Ge2 La1 Mg1 Ni2 (P-3m1, no. 164) by r2SCAN meta-GGA → elastic constant (C11) 196 GPa, elastic constant (C12) 66.2 GPa, elastic constant (C13) 59.0 GPa, elastic constant (C33) 162 GPa, elastic constant (C44) 54.3 GPa, elastic constant (C14) 25.0 GPa